Computed values

With MACE-MPA-0 (machine-learned potential), we obtain for CeO (space group R3m) (at 3 GPa) (remark: not the ground state; doubtful) a volume of 19.1 Å³/atom.

With DFT (PBE), we obtain for CoPd3Si4 (space group Pm) (-1.2% biaxial strain in the (001) plane) a density of states at the Fermi level of 0.277 states/eV per atom.

With DFT (PBEsol), we obtain for ordered Mg0.5Zn0.5Se (space group P3m1) (+1.6% biaxial strain in the (0001) plane) a volume of 24.7 Å³/atom.

Calculations on PbSnSe2 (space group R-3m) (+2.4% uniaxial strain along [11-20]) with r2SCAN meta-GGA yield an energy relative to the unstrained cell of 3.041 meV/atom and a uniaxial stress, positive in tension of 1.426 GPa.

Calculations on CrO3 (space group Ama2) (+3% uniaxial strain along [100]) with GW (G0W0@PBE) yield a calculated smallest direct gap of 3.922 eV. In the lab, unstrained CrO3 (Ama2) shows an optical gap of 2.0 eV.

Calculations on HfWO4 (space group Pmn21) (-1.2% biaxial strain in the (001) plane) with DFT (PBE) yield a lattice constant a of 2.999 Å, a lattice constant b of 9.701 Å, a lattice constant c of 4.986 Å, a density of 9.762 g/cm³, a mean distance to the nearest neighbour of 2.016 Å and a shortest distance from Hf to its first shell of neighbours of 2.043 Å.

Calculations on PbZnSSe (space group P3m1) with r2SCAN meta-GGA (remark: doubtful: it includes the strain energy of another functional's geometry) yield a formation energy of -0.63 eV/atom.

Calculations on ZrTaSi2 (space group Pmm2) with MS2 yield a calculated band gap of 0.00 eV.

Calculations on simple cubic Sb with LAK yield a mean Fermi velocity of 16.04 10⁵ m/s.

Calculations on ordered Hf0.8Zr0.2N (space group R-3m) (at 6 GPa) with DFT (PBEsol) yield a volume of 11.2 Å³/atom.

Calculations on ordered Ta0.5Nb0.5Ru (space group P4/mmm) (+2.25% biaxial strain in the (001) plane) with DFT (PBEsol) (remark: doubtful) yield an energy relative to the unstrained cell of 15.06 meV/atom.

Calculations on Nb2As3 (space group C2/m) (on the lattice of W2As3) with DFT (PBEsol) yield a mean distance to the nearest neighbour of 2.525 Å and a mean distance from the Nb site to its first shell of neighbours of 2.756 Å.